DFT results

According to r2SCAN, a neutral B interstitial in MgZrPd (P31m) (27-atom cell, from the pure elements) has a defect formation enthalpy ΔH<sub>f</sub> of -0.07 eV.
According to r2SCAN, CuIn5 (I4/mcm) has a length of lattice vector a of 7.007 angstrom, a lattice parameter c of 11.40 angstrom, a theoretical density of 7.567 g/cm^3, an avg. NN distance r<sub>NN</sub> of 2.899 angstrom and a smallest interatomic separation of 2.850 angstrom.
According to r2SCAN+D3(BJ), the (010) facet of AgOF (C2/m) (d<sub>slab</sub> = 4.8 Å) has a γ<sub>surf</sub> of 0.31 J m-2.
At the PBEsol level, Ta<sub>4</sub>Ru<sub>5</sub>Zn (P4/mmm) (remark: doubtful) shows a N(E) within ~0.2 eV of E<sub>F</sub> of 0.817 states/eV per atom.